Computed values

Within hybrid DFT (HSE06), zinc-site yttrium (Y$_{\mathrm{Zn}}$) in ZnTe (F$\bar{4}$3m, cubic) (chemical potentials referenced to the elemental phases) (remark: a hybrid suits this metal reservoir poorly; not checked against measurements) is found to have a formation energy with Fermi level in mid gap of -0.67 eV, a most stable charge with Fermi level in mid gap of 1 e, a formation energy with Fermi level at valence band top (charge +1) of -1.84 eV and a formation energy with Fermi level at valence band top (charge -1) of 2.42 eV.
Within HSE06 on r2SCAN geometries, an O atom (bonded to 3 Ga at 1.87 to 1.99 Å) in Ga$_{2}$O$_{3}$ in the amorphous phase (quenched structure 3, no defects) (remark: such values missed their lab check; a learned potential made the glass) is found to have a quadrupole coupling C_Q of ¹⁷O of 4.77 MHz.
Within r2SCAN (VASP), Al on Ga's site at the coherent twin boundary on (111) in GaAs (F-43m) (a rotation twin, charge 0) (remark: not checked against measurements) is found to have a segregation energy (on the site nearest the fault plane, negative if bound) of -0.002 eV and a segregation energy (on the lowest site near the fault, negative if bound) of -0.009 eV.
Within a mean-field microkinetic model on r2SCAN+rVV10//rev-vdW-DF2 (worse than guessing on published processes), thermal ALD of Rh on Rh(111) from Rh(MeCp)(chd), then chd (doses: 10 Pa for 2 s then 100 Pa for 10 s, with 5 s purges, chd: 1,3-cyclohexadiene) (remark: this model missed its lab check; the model has no sink for the precursor's carbon, so any that stays limits growth; the slab's lower magnetic state isn't used; no growth of Rh, with solid C favoured; that may be false, as this functional puts deposition too far uphill; not yet steady) is found to have a net Rh growth per cycle (100 °C) of 0.0094 atoms/nm².
An O atom (bonded to 3 Ga; 2.97 Å from the defect) at an O vacancy holding two H (charge +2; as one H on metal and a hydroxyl; the missing O was bonded to 1 Ga and 2 Zn; nearest metals Ga at 1.8 Å, Zn at 2.5 Å, Zn at 2.8 Å, In at 3.1 Å and Ga at 3.7 Å) in amorphous InGaZnO4 of low density (4.75 g/cm³) was studied in DFT (r2SCAN) (remark: such values missed their lab check; a learned potential made the glass), where its quadrupole coupling C_Q of ¹⁷O equals 5.29 MHz and its field-gradient asymmetry η equals 0.81.
a freestanding (001)-oriented HfO$_{2}$ thin film 4 cation layers thick, cut from the ferroelectric orthorhombic Pca2_1 phase (polar axis along c, clean surfaces, labeled by the as-cut polarization) was studied in r2SCAN+rVV10 (remark: not checked against measurements; the film left that phase as it relaxed, and what it became depends on the search), where its mean bond length of O bound to 2 cations (at the polarization's negative face) equals 2.02 Å, its mean Bader charge of O bound to 2 cations (at the polarization's negative face) equals -1.28 e, its mean bond length of O bound to 3 cations (at the polarization's negative face) equals 2.08 Å and its mean Bader charge of O bound to 3 cations (at the polarization's negative face) equals -1.32 e.
Within ωB97M-V//ωB97X-D3(BJ), gaseous LaCp2⁻ (anion of: bis(cyclopentadienyl)lanthanum) (remark: a ground state's spin is unsure; spin-contaminated) is found to have a ground-state spin multiplicity of 1.
delafossite CoPdO2 (R-3m) (r2SCAN structure) was studied in DFT (PBEsol), where its ballistic conductance per area (across the (0001) plane) equals 0.0373 ×10¹⁵ S/m², its ballistic conductance per area (across the (10-10) plane) equals 0.401 ×10¹⁵ S/m², its ballistic conductance per area (across the (11-20) plane) equals 0.434 ×10¹⁵ S/m² and its ballistic conductance per area (across the (10-11) plane) equals 0.397 ×10¹⁵ S/m².
an O vacancy with added H near the interface of amorphous HfO2 on amorphous In3GaZn2O8 (1.2 Å into the amorphous In3GaZn2O8 from interface 1) was studied in DFT (r2SCAN) (remark: one site in one model; the glass itself may hold the carrier; the passivant doesn't stay bonded at the defect; the same calculation in HSE06 missed its lab check), where its transition level above valence band of amorphous In3GaZn2O8 (+2/+1) equals 0.56 eV.
Within G0W0@r2SCAN + r2SCAN relaxation energies, interstitial oxygen (O$_{\mathrm{i}}$) in fluorite CaF$_{2}$ (remark: a lower state may be missing; the guest may have taken a host atom's site; the host's gap may be too narrow; not converged with the cell's size; not checked against measurements) is found to have a transition level above valence band (-1/-2) of 6.70 eV.
Within DFT (r2SCAN), a free-standing [110] nanowire (d = 1.84 nm) of AlIr (Pm$\bar{3}$m, cubic) (84-atom Al$_{42}$Ir$_{42}$ repeat unit) is found to have a mean change in bond length on relaxing from the ideal cut of -0.7 % and a largest distance between nuclei across the wire of 17.7 Å.
Within r2SCAN+rVV10//rev-vdW-DF2, Al(CH$_{3}$CH(CH$_{3}$)O)(C$_{2}$H$_{5}$)* → Al(C$_{2}$H$_{5}$)* + CH$_{3}$CH(CH$_{3}$)O* on the Al-terminated γ-TiAl(110) surface (remark: the same calculation in rev-vdW-DF2 missed its lab check; the slab's lower magnetic state isn't used) is found to have an activation barrier from the adsorbed reactant of 0.64 eV.
H_i defect in amorphous Ga-Zn oxide, cation ratio Ga:Zn = 1:1 (total charge -1, r(Ga–H) = 1.56 Å, r(H···O) = 2.53 Å to the nearest O) was studied in DFT (r2SCAN) (remark: a learned potential made the glass; this method's wavenumbers just missed their lab check), where its highest harmonic wavenumber of H equals 1919 cm-1 and its Bader charge of H equals -0.39 e.
W at the Mo(110)/TaN(0001) coincidence interface with N-terminated WC-type TaN (interfacial solute density of one atom per 1.05 nm², 15:14 surface cells in coincidence at 0.4°, TaN side strained by 1.4% and -0.7%) was studied in RPBE (remark: the same calculation in r2SCAN missed its lab check; an idealized interface, with no sites tried inside the TaN; the fracture surfaces are metastable), where its Rice-Wang change in the work of separation per solute atom (negative if embrittling) (solute on the Mo fracture surface) equals 0.02 eV.
Within rev-vdW-DF2, the reaction Co(acac)2(g) + Si2H6(g) → CoSi2(s) + 3 C2H2(g) + 4 CO(g) + 7 H2(g) (acac: acetylacetonate) (remark: this method missed its lab check, putting depositions too far uphill) is found to have an electronic reaction energy of 11.23 eV, a reaction free energy with each gas at 1 bar (200 °C) of 1.80 eV, a reaction free energy with each gas at 1 bar (300 °C) of 0.15 eV and a reaction free energy with each gas at 1 bar (400 °C) of -1.51 eV.
Within DFT (PBEsol), Zn/Zr co-substituted wurtzite AlN with cation-site fractions of 16.7% Zn and 16.7% Zr ((0001) film, +1% biaxial strain, one Al$_{32}$Zn$_{8}$Zr$_{8}$N$_{48}$ SQS, single-domain) (remark: not checked against measurements) is found to have an elastic constant C11 of 288 GPa, an elastic constant C12 of 132 GPa, an elastic constant C13 of 119 GPa, an elastic constant C33 of 220 GPa and an elastic constant C44 of 90 GPa.
Within transition-state theory on PBE0-D3(BJ), the gas-phase reaction Si(iBu)Cl3 → SiHCl3 + Me2C=CH2 (remark: not checked against measurements) is found to have a log10 of the high-pressure rate constant in s⁻¹ (200 °C) of -18.0, a log10 of the high-pressure rate constant in s⁻¹ (300 °C) of -12.6 and a log10 of the high-pressure rate constant in s⁻¹ (400 °C) of -8.8.
Within DD-PBE0 on HSE06 geometries, the hydrogen-nitrogen pair (H$_{\mathrm{i}}$–N$_{\mathrm{O}}$) in cassiterite (SnO$_{2}$) (charge +1, spin 1/2, about Cs symmetry, nucleus: O with 3 Sn at 2.07 to 2.09 Å and 1 H at 2.32 Å, 2.92 Å from the atom with the most spin, mean of 2 alike) (remark: a lower, rearranged state exists) is found to have an isotropic ¹⁷O hyperfine coupling a of -2.98 MHz, an axial ¹⁷O hyperfine coupling b (A∥ = a + 2b) of -2.67 MHz, a quadrupole coupling eQVzz/h of ¹⁷O of 6.43 MHz and a net spin on the atom (in its Voronoi cell) of 0.013 electrons.
the gas-phase dissociative ionization e⁻ + SiPhF3 → SiF3 + Ph⁺ + 2 e⁻ was studied in ωB97M-V//ωB97X-D3(BJ) (remark: not checked against measurements), where its thermochemical threshold energy at 0 K equals 12.85 eV.
one Ni atom on free-standing monolayer 1H-WSe2 with O in place of one Se of the upper face was studied in rev-vdW-DF2 on r2SCAN+rVV10 geometries (remark: the same calculation in r2SCAN+rVV10 missed its lab check; a site away from the opening is lower), where its binding energy (at its deepest site, against the free atom, positive if bound) equals 2.77 eV and its energy relative to an adatom on the pristine sheet (at its deepest site) equals 0.00 eV.
An O atom (bonded to 2 Ga and 1 Zn; 3.53 Å from the defect) at interstitial H (charge -1; as a hydroxyl; nearest metals Zn at 2.4 Å, Zn at 2.5 Å, In at 2.7 Å, Zn at 2.8 Å and Zn at 3.3 Å) in amorphous In-Ga-Zn oxide (In:Ga:Zn = 1:1:2) was studied in DFT (r2SCAN) (remark: such values missed their lab check; a learned potential made the glass; metals trap two of the electrons, and in HSE06 such forms are almost never as stable as charge +1; includes a lasting rearrangement of the glass), where its quadrupole coupling C_Q of ¹⁷O equals 3.14 MHz and its field-gradient asymmetry η equals 0.83.
Within transition-state theory on HSE06-D3(BJ)//r2SCAN+rVV10, the reaction O-H* + AlMe3 → O-AlMe2* + CH4 (AlMe3 = trimethylaluminium) at a full inhibitor layer of (dimethylamino)trimethylsilane (bound by SiMe3(NMe2) + H* → SiC3H9* + C2H7N; 2.7 per nm²), less one molecule per cell, on amorphous Al$_{2}$O$_{3}$ with 7.2 OH/nm² (1.11 nm² supercell, gas pressure 10 Pa) (remark: not checked against measurements; one patch of a glass that a learned potential made; the slab has a lower form; with estimated vibrations) is found to have a Arrhenius activation energy of the reaction from the adsorbed state (250 °C) of 0.27 eV, a log10 of the rate constant of the reaction from the adsorbed state in s⁻¹ (250 °C) of 10.5, a log10 of the reverse rate constant in s⁻¹ (250 °C) of -7.8, a Arrhenius activation energy of desorption of the gaseous product (250 °C) of 0.17 eV, a log10 of the rate constant of desorption of the gaseous product in s⁻¹ (250 °C) of 11.5 and a log10 of the reaction probability per collision (250 °C) of 0.0.
La-doped polar orthorhombic Hf$_{0.5}$Zr$_{0.5}$O$_{2}$ (Pca2₁) with La on 6.25% of cation sites and charge-compensating vacancies on 1.56% of O sites (film orientation (111), biaxial strain -1%, alloy model: one Hf$_{15}$Zr$_{15}$La$_{2}$O$_{63}$ SQS, domain state: single, tensor axes: 1 = long axis, 3 = P direction from the fluorite reference) was studied in DFT-LDA (remark: not checked against measurements), where its elastic constant C11 equals 398 GPa, its elastic constant C22 equals 374 GPa, its elastic constant C33 equals 368 GPa, its elastic constant C23 equals 135 GPa, its elastic constant C13 equals 138 GPa and its elastic constant C12 equals 168 GPa.
gaseous MeSH (name: methanethiol) was studied in ωB97M-V without VV10//ωB97X-D3(BJ), where its dipole moment equals 1.50 D.
the splitting of CHNH* into CH* and NH* on the RuAl(100) surface with aluminum as the outermost layer was studied in optB88-vdW//rev-vdW-DF2 (remark: not checked against measurements), where its reaction energy (each species adsorbed separately) equals 0.46 eV.
The reaction O-[C6H11]* + Ru(EtCp)2 → O-Ru(EtCp)* + [C6H11]EtCp (Ru(EtCp)2 = bis(ethylcyclopentadienyl)ruthenium) at a full inhibitor layer of 3-hexyne (bound by hexyne + H* → C6H11*; 2.7 per nm²) on amorphous TiO$_{2}$ with 4.1 OH/nm² (1.46 nm² supercell, gas pressure 10 Pa) was studied in transition-state theory on rev-vdW-DF2//r2SCAN+rVV10 (remark: not checked against measurements; a higher saddle may lie on the way; an unconfirmed saddle; one patch of a glass that a learned potential made; the separated products may be too high; with estimated vibrations), where its log10 of the net rate per site in s⁻¹, ignoring competing reactions (150 °C) equals -32.2, its log10 of the net rate per site in s⁻¹, ignoring competing reactions (250 °C) equals -26.4 and its log10 of the net rate per site in s⁻¹, ignoring competing reactions (350 °C) equals -22.4.
Ge on Si's site next to a vacancy of Si in beta-Si3N4 (P63/m) (charge -2, on the N site with 3 Si at 1.73 Å, atom: N with 2 Si at 1.62 to 1.63 Å, 1.9 Å from the defect) was studied in HSE06 ΔSCF on r2SCAN geometries (remark: such values missed their lab check), where its core-level N 1s binding-energy shift (relative to the same site in the perfect crystal) equals -3.58 eV and its core-level N 1s binding-energy shift (relative to the mean over N's sites in the perfect crystal) equals -3.48 eV.
a free-standing (011) film of 8 cation layers cut from polar orthorhombic (Pca21) ZrO2 (polar axis c, in-plane lattice relaxed, with areas as cut, bare, faces named by its polarization as cut) was studied in LDA on r2SCAN+rVV10 geometries (remark: not checked against measurements; the film left that phase as it relaxed, and what it became depends on the search), where its excess energy per surface area (mean of both faces, relative to the crystal) equals 1.093 J/m², its energy relative to the bulk monoclinic (P21/c) phase equals 362.6 meV per cation and its vacuum level at the polarization's positive face minus that at its negative face equals 0.00 eV.
Within r2SCAN+rVV10//rev-vdW-DF2, the reaction CH3CH2C* → CH3CHC* + H* on Ni/Si-terminated NiSi(111) (remark: the same calculation in rev-vdW-DF2 missed its lab check) is found to have an activation barrier from the adsorbed reactant of 0.66 eV.
Within r2SCAN + a Boltzmann size-effect model, Cu$_{2}$LiSi (Fm$\bar{3}$m, cubic) (monocrystalline with (001) top facet, current flow in the plane of that facet and normal to [110], zero surface specularity) (remark: not checked against measurements; its bulk resistivity comes from a calculation that missed its lab check) is found to have a square-wire resistivity at 295 K (5 nm wide) of 24.3 μΩ cm, a square-wire resistivity at 295 K (10 nm wide) of 14.8 μΩ cm and a square-wire resistivity at 295 K (20 nm wide) of 9.87 μΩ cm.
SiI* + H* → HI* + Si* on an Si-terminated Mo$_{5}$Si$_{3}$(110) slab was studied in optB88-vdW//rev-vdW-DF2 (remark: not checked against measurements), where its reaction energy (each species adsorbed separately) equals 1.71 eV.
A C atom (in C8H21HfO4; bonded to 2 H, O and C; C-O 1.42 Å, C-C 1.51 Å; one of 3 alike) of reacted Hf(OEt)4 (turned into C8H21HfO4 (with H from the slab, on O)) on α-cristobalite SiO$_{2}$(101) with 4.9 Q³ silanols/nm² (θ = 0.61 nm⁻²) was studied in HSE06 ΔSCF on r2SCAN+rVV10 geometries (remark: its lab check passed, but had no case like this; other products may be lower), where its core-level C 1s binding energy (from the vacuum level of the adsorbate-free surface, calibrated to one measured line) equals 291.39 eV.